Calculated properties

cubic rubidium hexafluoroniobate (RbNbF6) in Fm-3m, cubic / DD-r2SCANH with spin-orbit coupling / theoretical band-gap energy: 12.8 eV
NaRh2GaP in Cmcm / r2SCAN+rVV10 / mean atomic volume: 16 Å³ per atom
RbMo3S3 in P63/m / DFT (r2SCAN) / heat of formation: -1.0 eV per atom
tetragonal sodium ferrite (NaFeO2) in I-42d, tetragonal / r2SCAN+U / volumetric mass density: 3.42 g/cm3 / energy relative to competing phases: 13 meV per atom [experiment: NaFeO2 (phase not stated): density = 4.05 g/cm³]
Ag3FeCl6 in R3 / r2SCAN+rVV10 / heat of formation: -0.9 eV per atom
monoclinic AgInSn2S6 in C2/m, monoclinic / DFT (r2SCAN) / mean atomic volume: 23 Å³ per atom
rhombohedral Na2Nb3B12 in R-3m, rhombohedral / DFT-PBE / heat of formation: -0.3 eV per atom
orthorhombic ordered Zr0.5Ti0.5B2 in Cmmm, orthorhombic / DFT (r2SCAN) / heat of formation: -0.8 eV per atom
Mg2Ge3O6(OH)4 in P1 / PBEsol, at 300 K with vibrations / V(300 K) from PBEsol including phonons: 8.29 Å³ per atom
orthorhombic MgTiV2N4 in Pmma, orthorhombic / DFT (r2SCAN) / volumetric mass density: 5.37 g/cm3 / atomisation energy per atom: 5.81 eV per atom / N(EF): 0.03 per eV per atom
monoclinic Rh11Pt7B2 in Pm, monoclinic / DFT (r2SCAN) / mean atomic volume: 14 Å³ per atom
monoclinic Mo3Ga3GeSi2 in C2, monoclinic / DFT (r2SCAN) / volumetric mass density: 7.97 g/cm3 / energy relative to competing phases: 53 meV per atom / atomisation energy per atom: 4.52 eV per atom / N(EF): 0.55 per eV per atom